DFT results

At the r²SCAN+rVV10 level, Fe$_8$Se$_{18}$Sn [P2$_1$] shows an E$_f$ of -0.32 eV atom⁻¹.
At the r2SCAN level, LaO$_3$Tl [Pnma] shows a net spin moment of 0.00 Bohr magnetons per atom.
According to r2SCAN, CuKO$_3$Sr$_2$ [Pmma] has a density of 4.41 g cm⁻³, a formation energy ΔE$_{cp}$ relative to the most competing phases of 28 meV atom⁻¹ and a cohesive energy of the solid of 4.55 eV atom⁻¹.
According to r²SCAN+U ΔSCF, scaled to measurement, Cs$_4$F$_9$H$_3$La$_2$Na$_2$ [Pm-3m] has an estimated E$_{abs}$ (Ce³⁺, lowest 4f→5d) of 2.18 eV.
At the r2SCAN level, the (110) surface of HgPb$_3$ [Pm-3m] shows a surface energy per unit area of 0.38 J/m^2.
According to r2SCAN, P$_6$Si$_7$Zn$_3$ [I-43m] has a density of 3.11 g cm⁻³, a formation energy ΔE$_{cp}$ relative to the most competing phases of 15 meV atom⁻¹ and a cohesive energy of the solid of 3.88 eV atom⁻¹.
At the r2SCAN level, the (100) surface of Mo9Zn7Al20 [C2/m] shows a surface energy per unit area of 1.77 J/m^2.
According to r²SCAN+rVV10, the (11-1) surface of Sr2Pt2In [C2/c] has a vacuum work function of 3.06 eV.
According to r²SCAN+rVV10, CsK$_2$Pd$_4$Sn$_2$ [Fmm2] has an E$_f$ of -0.32 eV atom⁻¹.
At the r²SCAN+rVV10 level, Sc2Cr3O12 [R-3] shows a density of 2.63 g cm⁻³, a formation energy ΔE$_{cp}$ relative to the most competing phases of -71 meV atom⁻¹ and a cohesive energy of the solid of 5.59 eV atom⁻¹.
According to r2SCAN, germanium monosulfide [P4$_2$/mnm] has an E$_f$ of -0.16 eV atom⁻¹. Measurements on GeS (Pnma) find a formation enthalpy of -69 kJ/mol (298 K).
According to r²SCAN+rVV10, RbS$_7$TeTm$_5$ [Cm] has a bulk modulus of 47 GPa.